With DFT-r2SCAN, we obtain for an In atom (bonded to 5 O; to 6 O without the defect; 2.19 Å from the defect) at an O vacancy (charge +2; the missing O was bonded to 3 In and 1 Ga; nearest metals Ga at 2.2 Å, In at 2.2 Å, In at 2.3 Å, In at 2.6 Å and Ga at 3.4 Å) in amorphous form of InGaZnO₄ (remark: not checked against measurements; a learned potential made the glass; without the cell's charged background, about 0.2 eV higher per unit of positive charge; with the core hole its sign may differ) an initial-state In 1s core-level shift (CLS) from the mean In binding energy in the defect-free film of -0.08 eV and an In 1s BE shift (initial state only, same atom, defective minus pristine) of 0.34 eV.